DFT results

DFT (r2SCAN) predicts that AcBiCd2O6 (R3) has a volume per atom of 15.2 Å³ per atom.
DFT (r2SCAN) gives K2PbBi2O6 (C2/m) a volume per atom of 18.8 Å³ per atom.
DFT (r2SCAN) gives Mg4Ni2GaAl (P-6m2) an average Mg Bader charge of 1.48 e, an average Ni Bader charge of -2.88 e, an average Ga Bader charge of -0.77 e and an average Al Bader charge of 0.61 e.
DFT (r2SCAN) gives Co3Ir (#187) a real part of the dielectric function at 633 nm of -12 and an imaginary dielectric function ε2(633 nm) of 41.